Calculated properties

- orthorhombic Al$_{5}$InP$_{2}$As$_{4}$ (Pmm2, orthorhombic): SevenNet-l3i5 (machine-learned potential) cell volume per atom 24 Å3/atom
- orthorhombic TiVTa$_{2}$Si$_{4}$ (Pmm2, orthorhombic), +6.75% shear, axes [010] and [001]: PBEsol DOS near E$_{F}$ (about ±0.2 eV) 0.481 states/eV per atom, elastic strain energy 27.61 meV per atom, shear stress σ$_{s}$ 8.747 GPa
- cubic ordered LiGa$_{0.5}$In$_{0.5}$I$_{3}$ (Fm$\bar{3}$m, cubic): PET-OMat-S (machine-learned potential) wavenumber of the lowest-lying optical phonon at the Brillouin zone centre (negative if imaginary) -129.1 cm⁻¹
- Ga3PAs2 (P3m1): PBE+D3 conduction-band effective mass 0.04 m_0
- GaAlAsP (Pmm2), at 1.5 GPa: B3LYP computed VBM–CBM gap 2.5 eV
- monoclinic Pt$_{3}$HfSSe$_{7}$ (Pm, monoclinic): r²SCAN+D3(BJ)-ATM (remark: doubtful: it relaxed to a cell whose proportions differ from the given one's by over 8%) E$_{f}$ -0.7 eV per atom
- ordered InSe$_{0.5}$S$_{0.5}$, two-dimensional crystal, uniaxial ΔL/L$_{0}$ = +4% along the in-plane direction orthogonal to a shortest lattice vector: PBE0@PBE ionisation energy 6.9 eV
- tetragonal Ni$_{2}$Na$_{4}$Cs$_{2}$O$_{5}$ (P4$_{2}$/mnm, tetragonal): PBE+U cell volume per atom 17 Å3/atom
- rhombohedral ordered In$_{0.5}$Ga$_{0.5}$Sb$_{0.5}$P$_{0.5}$ (R3m, rhombohedral): PET-OMat-S (machine-learned potential) cell volume per atom 28 Å3/atom
- trigonal ordered Sn$_{0.5}$Si$_{0.125}$Ge$_{0.375}$ (P3m1, trigonal), +3.6% shear, axes [0001] and [11$\bar{2}$0]: GFN1-xTB (tight binding) elastic strain energy 2.179 meV per atom, shear stress σ$_{s}$ 0.672 GPa
- tetragonal ordered Sr$_{0.5}$Ca$_{0.5}$AlO$_{3}$ (P4/mmm, tetragonal), uniaxial strain ε = -1.5% along [001]: PBE cell volume per atom 11 Å3/atom
- tetragonal ordered Hf$_{0.5}$Zr$_{0.5}$S$_{2}$ (P$\bar{4}$m2, tetragonal): PBEsol wavenumber of the lowest-lying optical phonon at the Brillouin zone centre (negative if imaginary) -58.82 cm⁻¹
- rhombohedral MnCdSSe (R3m, rhombohedral): LDA (remark: not the ground state) average Fermi velocity 2.712 10⁵ m/s, highest spin moment of any atom 4.164 μ_B
- orthorhombic AlIn$_{2}$As$_{2}$Sb (Imm2, orthorhombic), uniaxial strain ε = +1.2% along [001]: PBE cell volume per atom 30 Å3/atom
- cubic KTe$_{2}$O$_{6}$ (Fd$\bar{3}$m, cubic): PBEsol+D3(BJ) DOS near E$_{F}$ (about ±0.4 eV) 0.077 states/eV per atom
- L12 Fe3Ga (Pm-3m), +0.75% biaxial strain in the (001) plane: PBE magnetization M 1.7 Bohr magnetons per atom